With r2SCAN+rVV10, we obtain for SnIBr (tin(II) bromide iodide) (Pnma, no. 62) a mass density of 5.27 g/cm³, a decomposition energy (negative if stable) of -12 meV/atom and a cohesive energy of the solid of 2.82 eV per atom. Calculations on Sc<sub>6</sub>AsSe<sub>5</sub> (C2/m, no. 12) with DFT-PBEsol yield a magnetization M of 0.0 μB per atom. Calculations on the (110) Fe<sub>5</sub>Co<sub>4</sub> surface (I4/mmm, no. 139) with RPBE yield a RPBE ΔE<sub>ads</sub>(*H) of -0.461 eV, an energy of adsorption of CO (GGA-RPBE) of -1.37 eV and a RPBE adsorption energy of H relative to that of CO of 0.91 eV. Calculations on Y2Cu2Sn (P4/mbm) with DFT (r2SCAN) yield a magnetization M of 0.0 μB per atom.